Simulation summary

## 2H-cuprous aluminate [P6<sub>3</sub>/mmc], (0001)-plane biaxial strain: +2.4%
PET-MAD-S 1.6 (machine-learned potential) results
elastic strain energy: 12.23 meV atom⁻¹
⟨σ<sub>∥</sub>⟩ (tension positive): 7.851 GPa

## SnWTe<sub>4</sub> [P-6m2], (0001)-plane biaxial strain: +3%
rev-vdW-DF2 results
remark: doubtful
elastic strain energy: 16.75 meV atom⁻¹

## zinc oxide [F-43m], +0.8% [111] uniaxial strain
PET-MAD-S 1.6+D3(BJ) (machine-learned potential) results
elastic strain energy: 0.376 meV atom⁻¹
uniaxial stress (tension positive): 1.345 GPa

## tetragonal BTO [P4mm], -1% [100] uniaxial strain
r²SCAN results
elastic strain energy: 0.993 meV atom⁻¹
uniaxial stress (tension positive): -2.360 GPa

## GaAl<sub>6</sub>As<sub>5</sub>Sb<sub>2</sub> [R3m], (0001)-plane biaxial strain: -0.8%
PBEsol results
elastic strain energy: 1.422 meV atom⁻¹
⟨σ<sub>∥</sub>⟩ (tension positive): -1.142 GPa

## Ba2SrTi3O9 [Pm], +1.2% biaxial strain in the (001) plane
r²SCAN results
elastic strain energy: 1.924 meV atom⁻¹
⟨σ<sub>∥</sub>⟩ (tension positive): 2.210 GPa

## Mg<sub>2</sub>BVO<sub>6</sub> [R3], -1.5% [11-20] uniaxial strain
PET-MAD-S 1.6 (machine-learned potential) results
elastic strain energy: 1.705 meV atom⁻¹
uniaxial stress (tension positive): -3.897 GPa

## In<sub>2</sub>Ga<sub>2</sub>SeTe<sub>3</sub> [Fmm2], uniaxial ε_[010] = +4.5%, ε<sub>⊥</sub> = 0
SevenNet-l3i5 (machine-learned potential) results
elastic strain energy: 5.866 meV atom⁻¹
uniaxial stress (tension positive): 1.270 GPa

## GaAlN<sub>2</sub> [P3m1], +6.75% [11-20]/[1-100] shear strain
LDA results
elastic strain energy: 18.18 meV atom⁻¹
τ: 8.062 GPa

## W<sub>3</sub>MoS<sub>8</sub> [P-6m2], (0001)-plane biaxial strain: +4.5%
PBE+D3(BJ) results
elastic strain energy: 58.77 meV atom⁻¹
⟨σ<sub>∥</sub>⟩ (tension positive): 11.41 GPa

## Zr<sub>2</sub>Nb<sub>3</sub>C<sub>2</sub>N<sub>3</sub> [Cm], uniaxial ε_[100] = +4.5%, ε<sub>⊥</sub> = 0
r²SCAN results
remark: doubtful: it includes the strain energy of another functional's geometry
elastic strain energy: 12.40 meV atom⁻¹

## 4H-Ge [P63/mmc], +2.25% biaxial strain in the (0001) plane, other dimensions held
Tersoff (force field) results
elastic strain energy: 13.29 meV atom⁻¹
⟨σ<sub>∥</sub>⟩ (tension positive): 3.973 GPa

## Li<sub>2</sub>NbBiO<sub>6</sub> [R-3], (11-20)-plane biaxial strain: -2%
PBEsol results
elastic strain energy: 7.556 meV atom⁻¹
⟨σ<sub>∥</sub>⟩ (tension positive): -5.534 GPa

## ZrTi<sub>3</sub>O<sub>8</sub> [C222], +1.5% [001] uniaxial strain
GFN1-xTB (tight binding) results
elastic strain energy: 1.221 meV atom⁻¹
uniaxial stress (tension positive): 2.352 GPa

## Mo<sub>2</sub>SSe<sub>3</sub>, 2D form, ε<sub>biax</sub> = +2.25% in plane
Stillinger-Weber (force field) results
elastic strain energy: 12.05 meV atom⁻¹
mean in-plane 2D stress (positive = tensile): 2.643 N/m

## Ge<sub>3</sub>Si<sub>5</sub> [Cmm2], +1.6% [010] uniaxial strain
AM05 results
elastic strain energy: 2.395 meV atom⁻¹
uniaxial stress (tension positive): 2.258 GPa

## W<sub>2</sub>S<sub>3</sub>Se, 2D form, +3% uniaxial strain along the shortest lattice vector
PET-OMat-S (machine-learned potential) results
elastic strain energy: 9.573 meV atom⁻¹
uniaxial stress (tension positive): 3.316 N/m

## 51R-SiC [R3m], +0.75% uniaxial strain along [0001]
r²SCAN results
elastic strain energy: 1.018 meV atom⁻¹
uniaxial stress (tension positive): 4.192 GPa

## MgHgF<sub>4</sub> [Cmmm], (100)-plane biaxial strain: +1.6%
CHGNet 0.3.0 (machine-learned potential) results
elastic strain energy: 3.274 meV atom⁻¹
⟨σ<sub>∥</sub>⟩ (tension positive): 2.164 GPa

## TiSiC2 [Cm], +1.6% biaxial strain in the (001) plane
PET-OMat-S (machine-learned potential) results
elastic strain energy: 5.979 meV atom⁻¹
⟨σ<sub>∥</sub>⟩ (tension positive): 4.960 GPa

## Ruddlesden-Popper strontium orthostannate [I4/mmm], (001) plane strained biaxially by +1.5%, remaining dimensions unchanged
rigid-ion Morse (force field) results
elastic strain energy: 5.398 meV atom⁻¹
⟨σ<sub>∥</sub>⟩ (tension positive): 3.670 GPa

## Na2LiSbO4 [P-6m2], +1% biaxial strain in the (0001) plane, other dimensions held
PBE results
elastic strain energy: 1.461 meV atom⁻¹
⟨σ<sub>∥</sub>⟩ (tension positive): 1.772 GPa

## Ti<sub>3</sub>VO<sub>8</sub> [Cm], (001)-plane biaxial strain: -0.5%
MACE-MPA-0 (machine-learned potential) results
elastic strain energy: 0.319 meV atom⁻¹
⟨σ<sub>∥</sub>⟩ (tension positive): -0.798 GPa

## MnFeBr4, sheet, +4% uniaxial strain in its plane, at right angles to a shortest lattice vector
r²SCAN results
remark: doubtful: it includes the strain energy of another functional's geometry
elastic strain energy: -24.76 meV atom⁻¹

## Zn<sub>2</sub>NiO<sub>3</sub> [P-3m1], (0001)-plane biaxial strain: -3%
rigid-ion Morse (force field) results
elastic strain energy: 21.85 meV atom⁻¹
⟨σ<sub>∥</sub>⟩ (tension positive): -13.49 GPa

## SnSi<sub>3</sub>O<sub>8</sub> [P2/m], (001)-plane biaxial strain: -1.6%
MACE-MPA-0 (machine-learned potential) results
elastic strain energy: 6.499 meV atom⁻¹
⟨σ<sub>∥</sub>⟩ (tension positive): -7.167 GPa

## kappa-Co<sub>3</sub>AlC [Pm-3m], +4.5% [110]/[001] shear strain
r²SCAN results
elastic strain energy: 6.271 meV atom⁻¹
τ: 4.445 GPa

## eta-AuSn<sub>4</sub> [Ccce], (010)-plane biaxial strain: +0.75%
PET-MAD-S 1.6 (machine-learned potential) results
elastic strain energy: 0.656 meV atom⁻¹
⟨σ<sub>∥</sub>⟩ (tension positive): 0.549 GPa

## Rb2CsScF6 [I4/m], +2.4% biaxial strain in the (110) plane, other dimensions held
PET-MAD-S 1.6+D3(BJ) (machine-learned potential) results
elastic strain energy: 6.357 meV atom⁻¹
⟨σ<sub>∥</sub>⟩ (tension positive): 1.995 GPa

## ZrTi<sub>3</sub>Si<sub>4</sub> [P2<sub>1</sub>/m], uniaxial ε_[010] = +2.25%, ε<sub>⊥</sub> = 0
PET-MAD-S 1.6 (machine-learned potential) results
elastic strain energy: 5.872 meV atom⁻¹
uniaxial stress (tension positive): 5.154 GPa

## RbK₂Mn₂F₇ [I4/mmm], ε_biax = +1% in the (001) plane
MACE-MPA-0 (machine-learned potential) results
remark: not the ground state
elastic strain energy: 0.894 meV atom⁻¹
⟨σ<sub>∥</sub>⟩ (tension positive): 0.823 GPa

## ferroelectric LiTaO3 [R3c], +1.2% biaxial strain in the (11-20) plane
PBEsol results
elastic strain energy: 2.552 meV atom⁻¹
⟨σ<sub>∥</sub>⟩ (tension positive): 3.425 GPa